{"compound": "Ti2V2O9", "space_group": "No. 15", "method": "r2SCAN", "cell volume per atom [Å³/atom]": 10}
{"compound": "ZnMnO3", "space_group": "No. 148", "method": "r²SCAN+U", "cell volume per atom [Å³/atom]": 10}
{"compound": "Bi7TaO16", "space_group": "No. 2", "method": "r2SCAN", "cell volume per atom [Å³/atom]": 14}
{"compound": "CaHfTeO6", "space_group": "No. 149", "method": "r2SCAN", "cell volume per atom [Å³/atom]": 14}